Calculated properties

r2SCAN+D3(BJ) predicts that a neutral O vacancy (next to 2 Ta) in K4Ta3NbO12 (Im-3m) (40-atom cell, from the pure elements) (remark: doubtful: it includes the strain energy of another functional's geometry) has a defect formation energy of 6.45 eV.
PET-OMat-S (machine-learned potential) predicts that a neutral vacant cadmium site (Va$_\text{Cd}$) (site 3 of 5) in PbCd$_5$S$_6$ (Pm, monoclinic) (pure-element reservoirs, 24-atom supercell) has a defect formation energy of 3.04 eV.